Calculated properties

We ran SevenNet-0 (machine-learned potential) on a neutral F vacancy (next to 2 Ca, 8 F, 1 Na and 1 Y) in NaCaYF6 [P3] (27-atom cell, from the pure elements) and found that its defect formation energy is 6.17 eV.
When the neutral O vacancy in K2H2VOF5 [No. 15] (44-atom supercell, elemental reference states) is calculated with DFT-PBEsol, the defect formation energy is 3.91 eV.
When a neutral Bi-on-Au antisite in PdAuBi6 [R-3] (32-atom cell, from the pure elements) is calculated with optB88-vdW (remark: doubtful: it includes the strain energy of another functional's geometry), the defect formation energy is 0.89 eV.
We ran r²SCAN+D3(BJ)-ATM on the neutral S vacancy (2-fold site) in Al2S3 [No. 109] (supercell size: 40 atoms, chemical potential limit: S-rich) and found that its defect formation energy is 3.69 eV.
We ran DFT-r2SCAN on the neutral Ti vacancy in AlRu4Nb2Ti [No. 166] (32-atom supercell, elemental reference states) and found that its defect formation energy is 2.48 eV.
We ran DFT-r2SCAN on the neutral Pd vacancy (site 3 of 6) in In4CuPd15 [No. 123] (40-atom supercell, elemental reference states) and found that its defect formation energy is 1.13 eV.
We ran DFT-PBEsol on the neutral Si vacancy in CuYSi [No. 129] (24-atom supercell, elemental reference states) and found that its defect formation energy is 2.92 eV.
We ran DFT-r2SCAN on a neutral In vacancy (site 1 of 4) in In2AlP2As [P3m1] (48-atom cell, from the pure elements) (remark: doubtful) and found that its defect formation energy is 3.60 eV.
When the neutral Mo vacancy (site 1 of 2) in Mo2WZrS8 [No. 156] (36-atom supercell, elemental reference states) is calculated with optB88-vdW (remark: doubtful: it includes the strain energy of another functional's geometry), the defect formation energy is 5.89 eV.
When the neutral Au vacancy in AuNb2Ta3 [No. 123] (24-atom supercell, elemental reference states) is calculated with DFT-PBEsol, the defect formation energy is 2.39 eV.
We ran DFT-r2SCAN on the neutral B vacancy in Ag2Pd6B [No. 225] (36-atom supercell, elemental reference states) (remark: doubtful) and found that its defect formation energy is 1.57 eV.
We ran N12 on the neutral Ir vacancy in BiIr2Ca5 [No. 69] (32-atom supercell, elemental reference states) (remark: doubtful: it includes the strain energy of another functional's geometry) and found that its defect formation energy is 0.57 eV.
When a neutral N vacancy in ZrMo2N3 [P63/mcm] (36-atom cell, from the pure elements) is calculated with DFT-HSE06 (remark: doubtful: it includes the strain energy of another functional's geometry), the defect formation energy is 2.56 eV.
When a neutral interstitial Xe atom in IrCaSr2 [No. 62] (32-atom supercell, elemental reference states) is calculated with DFT-HSE06 (remark: doubtful: it includes the strain energy of another functional's geometry), the defect formation energy is 3.52 eV.
When a neutral Te vacancy (site 2 of 7) in HgZn6Te7 [P1] (28-atom cell, from the pure elements) is calculated with DFT-r2SCAN, the defect formation energy is 3.29 eV.
We ran DFT-PBEsol on a neutral Ge self-interstitial in ZrGe [No. 63] (supercell size: 24 atoms, chemical potential limit: Zr-rich) and found that its defect formation energy is 6.05 eV.
When the neutral Si vacancy (next to 4 Ge) in Ge10Si3C3 [No. 156] (48-atom supercell, elemental reference states) is calculated with DFT-r2SCAN (remark: doubtful: a label or description may not fit the structure that was computed), the defect formation energy is 0.74 eV.
When a neutral Li-on-Au antisite in AuLi2Ge [No. 216] (32-atom supercell, elemental reference states) is calculated with PBEsol+D3 (remark: doubtful: it includes the strain energy of another functional's geometry), the defect formation energy is 0.79 eV.
We ran DFT-r2SCAN on a neutral Fe-on-Mg antisite in Mg2FeO4 [Fddd] (28-atom cell, from the pure elements) (remark: doubtful) and found that its defect formation energy is 0.34 eV.
When the neutral Zr vacancy in MoWZrN2 [No. 9] (30-atom supercell, elemental reference states) is calculated with DFT-PBEsol, the defect formation energy is 3.19 eV.
We ran PET-OMat-S (machine-learned potential) on a neutral Rh-on-vanadium antisite in Rh5VMg2B2 [No. 127] (40-atom supercell, elemental reference states) and found that its defect formation energy is 1.00 eV.
We ran DFT-HSE06 on the neutral Mg vacancy (6-fold site) in TiMg4SiO8 [No. 12] (28-atom supercell, elemental reference states) (remark: doubtful: it includes the strain energy of another functional's geometry) and found that its defect formation energy is 9.30 eV.
We ran PET-OMAD-S (machine-learned potential) on a neutral Zn vacancy in Sc5Pd4Zn [P4/mmm] (40-atom cell, from the pure elements) and found that its defect formation energy is 1.58 eV.
We ran PET-OMat-S (machine-learned potential) on a neutral Sb-on-Sr antisite in Sr2PdPt3Sb4 [P-4m2] (30-atom cell, from the pure elements) and found that its defect formation energy is 2.78 eV.
We ran DFT-PBEsol on a neutral Ti-on-Hf antisite (site 2 of 2) in Hf3TiC4 [Pmmm] (32-atom cell, from the pure elements) and found that its defect formation energy is 0.43 eV.
When a neutral interstitial N atom in Pd9Y2La [No. 123] (24-atom supercell, elemental reference states) is calculated with PET-OMAD-S (machine-learned potential), the defect formation energy is 1.26 eV.
We ran PET-OMat-S (machine-learned potential) on the neutral Y vacancy in NiIrY2 [No. 225] (32-atom supercell, elemental reference states) and found that its defect formation energy is 3.10 eV.
We ran DFT-HSE06 on the neutral Cs vacancy in In2KCsI4 [No. 10] (32-atom supercell, elemental reference states) and found that its defect formation energy is 3.20 eV.
We ran DFT-PBEsol on the neutral Y vacancy in HfY2P3 [No. 164] (24-atom supercell, elemental reference states) and found that its defect formation energy is 5.53 eV.
We ran PET-OMat-S (machine-learned potential) on a neutral Co vacancy in Co3GaAl3 [R-3m] (28-atom cell, from the pure elements) and found that its defect formation energy is 0.75 eV.
When a neutral Cu-on-Ir antisite in IrAgCu6 [P4/mmm] (32-atom cell, from the pure elements) is calculated with DFT (LDA) (remark: doubtful: it includes the strain energy of another functional's geometry), the defect formation energy is -0.53 eV.
We ran optB88-vdW on a neutral Sb interstitial in Ga6PAs2Sb3 [Cm] (36-atom cell, from the pure elements) (remark: doubtful: it includes the strain energy of another functional's geometry) and found that its defect formation energy is 4.06 eV.